{"formula": "wurtzite AlN", "case": "C in an interstitial position, q = +2, C3v", "xc": "HSE06 at r2SCAN's lattice", "length of the defect's C-N bond [Å]": 1.176}